DFT results

rock-salt GaN co-doped with 16.7 at.% Mg and 16.7 at.% Ti (cation basis), σ = 0, single SQS configuration, Ga32Mg8Ti8N48; r2SCAN+rVV10 (remark: this method missed its lab check); energy relative to the wurtzite phase: 435.7 meV per formula unit
CH3CH2O adsorbed on Ir(111) precovered with 11.6 F per nm², 1.03 nm² cell; RPBE//rev-vdW-DF2 (remark: the same calculation in rev-vdW-DF2 missed its lab check on clean surfaces); formation energy (against CH4(g), H2O(g) and H2(g)): 2.00 eV; change in adsorption energy from the clean surface (positive if weaker): -0.64 eV
dissociative attachment process e + WF3 → F⁻ + WF2 in the gas phase; ωB97M-V//ωB97X-D3(BJ) (remark: not checked against measurements; a ground state's spin is unsure); thermochemical threshold energy at 0 K: 1.77 eV
MIM structure with a monoclinic HfO2(010) dielectric, TiN(001) electrodes and 3.7 × 10¹⁴ cm⁻² of excess O, O atom (bonded to 1 Ti at 1.97 Å and 3 Hf at 2.10 to 2.82 Å; 3.1 Å from the defect's centre; 2.1 Å into the monoclinic HfO2(010) from the electrode's outer plane) at an N vacancy (in the electrode's outer plane) in a stack; PBEsol ΔSCF on r2SCAN geometries (remark: atoms' shifts narrowly missed their lab check; one small model of the interface); core-level O 1s binding-energy shift (relative to the same atom without the defect): 0.18 eV; initial-state part of the O 1s shift (relative to the same atom without the defect): 0.14 eV; final-state (screening) part of the O 1s shift (relative to the same atom without the defect): 0.04 eV
gaseous BiCl⁻, doublet, anion of: bismuth monochloride; ωB97X-D3(BJ); Bi-Cl distance: 2.556 Å
gaseous ZnMe(StBu), name: (tert-butanethiolato)(methyl)zinc; ωB97M-V//ωB97X-D3(BJ); S 3p share of the orbital emptied by vertical ionization: 91 %; root-mean-square radius of the orbital emptied by vertical ionization: 1.5 Å
gaseous GeMe2, name: dimethylgermanium; ωB97X-D3(BJ) (remark: a structure keeps a stray imaginary mode); Hirshfeld charge on the Ge atom: 0.26 e; Hirshfeld charge on each methyl ligand: -0.13 e
glassy InGaZnO4, In atom (bonded to 5 O; to 6 O without the defect; 2.50 Å from the defect) at an O vacancy holding two H (charge +2; as one H on metal and a hydroxyl; the missing O was bonded to 1 In, 1 Ga and 1 Zn; nearest metals Zn at 1.9 Å, Ga at 2.0 Å, In at 2.5 Å, Ga at 2.7 Å and Ga at 3.1 Å); r2SCAN meta-GGA (remark: not checked against measurements; a learned potential made the glass; without the cell's charged background, about 0.2 eV higher per unit of positive charge; with the core hole its sign may differ); initial-state In 1s binding-energy shift (relative to its element's mean in the defect-free film): 0.40 eV; initial-state In 1s binding-energy shift (relative to the same atom without the defect): 0.36 eV
(In, Ta):ZrO2, antipolar orthorhombic Pbca, In/(all cations) = 3.12%, Ta/(all cations) = 3.12%, σ = 0, single SQS configuration, Zr30InTaO64; HSE06 on r2SCAN+rVV10 geometries (remark: not checked against measurements); energy relative to the polar Pca21 phase: -7.5 meV per formula unit
isolated neutral C–Rh atom pair, lowest-energy electronic state found; scalar-relativistic r2SCAN; energy of the next electron configuration found above the lowest (0.6 Å apart): 0.85 eV
dissociative ionization of gaseous CF3OCH3 to CF3⁺ + OCH3 + 2e⁻ by electron impact, parent molecule: methyl trifluoromethyl ether; r2SCAN-D4//ωB97X-D3(BJ); thermochemical threshold energy at 0 K: 13.22 eV
bare NiAl(110), N atom (bonded to 2 C and Hf, and to Al of the surface) of intact adsorbed HfCp(NMe2)3, coverage 1.08 per nm²; r2SCAN on r2SCAN+rVV10 geometries; Bader charge of N (ground state): -1.41 e
Ru (P6_3/mmc, hexagonal), unsupported (0001) film with a thickness of 1.49 nm, made, 7-atomic-layer film with current flowing along [11-20] at 300 K; PBEsol + non-self-consistent spin-orbit coupling on rescaled r2SCAN geometries (remark: not checked against measurements); ballistic conductance per width: 30.9 G₀/nm; ballistic conductance per cross-sectional area: 1.61 ×10¹⁵ S/m²; ratio to the bulk's ballistic conductance per area: 1.11; ratio to the bulk's conductivity (at the same constant relaxation time): 0.915
clean Si(001)-(2×1) surface, band of the rock of SiH3 bonded to C (mixed with the motion of the slab's own bonds; skeletal bend at C bonded to four Si; the lower in wavenumber of 2 such; one mode per cell) at the reacting site after the step SiH4(g) → SiH3* + H* (at the two atoms of one dimer (bare Si and bare C)), simulation cell of 2.4 nm²; GGA-PBEsol (remark: not checked against measurements; the product may have lower forms); infrared intensity (per cell, field normal to the surface): 0.1 km/mol
low quartz (SiO2), Pd at the Si position, total magnetic moment 2 μB for q = 0 and 1 μB for q = -1, metastable configuration at q = -1; HSE06 hybrid DFT (remark: the spin is unsure; a lower state was found; such values missed their lab check); emission width at 0 K (electron capture at charge 0): 0.57 eV; emission width at 0 K (hole capture at charge -1): 0.56 eV
the gas-phase ion-pair formation e⁻ + ZrCl2Br2 → ZrClBr2⁺ + Cl⁻ + e⁻; r2SCAN-D4//ωB97X-D3(BJ) (remark: not checked against measurements); thermochemical threshold energy at 0 K: 9.01 eV
bare TiN(100), MoO2Cl2 adsorbed on a full inhibitor layer of hexanethiol (bound by HexSH → C6H13S* + ½ H2; 5.6 per nm²), 1.78 nm² cell; r2SCAN+rVV10 (remark: not checked against measurements; its electronic state is in doubt); molecular adsorption energy (negative if bound): -0.36 eV
a-Ga-Zn-O (Ga:Zn = 2:1) containing an H_i defect, 168-atom model no. 6; HSE06 (relaxed in HSE06) + transition-state theory with r2SCAN prefactors (remark: a learned potential made the glass; the activation energy is too high, to judge by measurements; the highest saddle's energy is only estimated); log10 of the defect's diffusivity in cm²/s (charge +1, at 100 °C): -18.7; log10 of the defect's diffusivity in cm²/s (charge +1, at 200 °C): -15.0; log10 of the defect's diffusivity in cm²/s (charge +1, at 300 °C): -12.6; log10 of the defect's diffusivity in cm²/s (charge +1, at 400 °C): -10.9
amorphous Si3N4 with 4.3 NH2 and 4.3 NH per nm², bis(cyclopentadienyl)dihydridomolybdenum adsorbed on a full inhibitor layer of acetylacetone (enol) (bound by Hacac + NH2* → C5H7O2* + NH3; 3.4 per nm²), less one molecule per cell,, 1.16 nm² cell; r2SCAN+rVV10 (remark: one patch of a glass that a learned potential made; the slab has a lower form); shortest distance from the molecule's Mo to an inhibitor's H: 3.26 Å; height of the precursor's Mo above the undisturbed layer's top heavy atom: 1.7 Å; net Bader charge of the adsorbed molecule: 0.02 e
amorphous oxide with a metal composition of In:Ga:Zn = 2:1:1, O atom (bonded to 3 In; 3.73 Å from the defect) at interstitial H (charge -1; as a hydroxyl; nearest metals Zn at 2.1 Å, Zn at 2.3 Å, Ga at 2.3 Å, In at 2.7 Å and In at 3.0 Å); r2SCAN meta-GGA (remark: not checked against measurements; a learned potential made the glass; it may ionize in a larger cell; metals trap two of the electrons, and in HSE06 such forms are almost never as stable as charge +1; without the cell's charged background, about 0.2 eV higher per unit of positive charge; with the core hole its sign may differ); initial-state O 1s binding-energy shift (relative to its element's mean in the defect-free film): -0.98 eV; initial-state O 1s binding-energy shift (relative to the same atom without the defect): -0.14 eV
fcc Rh asymmetric tilt GB (Σ = 5, boundary planes (740) and (810), tilt axis [001]); r2SCAN meta-GGA (remark: not checked against measurements); work of separation to the crystal's plain, relaxed faces: 3.96 J/m²; work of cleaving the perfect crystal on the boundary's planes: 5.52 J/m²
aminated m-HfO2(001) (3.8 μ-NH2 and 3.8 μ-OH per nm²), aniline adsorbed, supercell area of 1.06 nm²; optB88-vdW//r2SCAN+rVV10 (remark: not checked against measurements; the slab has a lower form); molecular adsorption energy (negative if bound): -0.99 eV
FeB-type HfSi (Pnma), averaged over orientations, single crystal with fully diffuse surfaces; PBEsol + a Boltzmann size-effect model (remark: not checked against measurements; its bulk resistivity comes from a calculation that missed its lab check); thin-film resistivity at 295 K (5 nm thick): 44.7 μΩ cm; thin-film resistivity at 295 K (10 nm thick): 31.9 μΩ cm; thin-film resistivity at 295 K (20 nm thick): 24.7 μΩ cm; thin-film resistivity at 295 K (50 nm thick): 20.1 μΩ cm
surface reaction CH2CCHCCH_ads → CH2CCHCC_ads + H_ads on RhAl(110), Al/Rh termination; harmonic transition-state theory on RPBE//rev-vdW-DF2; log10 of the forward rate constant in s⁻¹ (200 °C): 1.7; log10 of the forward rate constant in s⁻¹ (300 °C): 3.7; log10 of the forward rate constant in s⁻¹ (400 °C): 5.2; log10 of the backward rate constant in s⁻¹ (300 °C, per site at unit coverages): 7.3; log10 of the reaction probability per collision from the gas (300 °C): -0.4